First-principles data

formula	space group	system	method	cell volume per atom [Å^3/atom]
YInGaAlN4	Pm	-	DFT-r2SCAN	13.5
Hf2ZrCN2	P3m1	-1.5% uniaxial strain along [11-20]	DFT-PBEsol	11.8